## Al2 C2 Cr1 Nb3 (P3m1)
r²SCAN results
cell length a: 3.052 angstrom
c-axis lattice parameter: 13.56 angstrom